Simulation summary

NbSiC2 (Pmn21), (100) surface, 4.8 Å film by MVS -> electronic DOS in a window of about ±0.2 eV centered on the Fermi energy 0.197 states/eV per atom
SrAg2SeTe (P3m1, trigonal) by PBEsol -> lowest ω_opt(Γ) (< 0 if imaginary) 38.42 1/cm
AlTaSe2S2 (P-1, triclinic) by SevenNet-0 (machine-learned potential) (remark: doubtful: it includes the strain energy of another functional's geometry) -> enthalpy of mixing ΔH_mix from the P2/m end members AlTaS4 and AlTaSe4 5.984 meV atom⁻¹
BaPt2Zn4 (P42/mnm, tetragonal) by MACE-MPA-0 (machine-learned potential) -> lowest ω_opt(Γ) (< 0 if imaginary) 44.87 1/cm